First-principles data

wurtzite-derived orthorhombic zinc tin nitride (Pna21); CHGNet 0.3.0 (machine-learned potential); mean atomic volume 13.9 Å^3/atom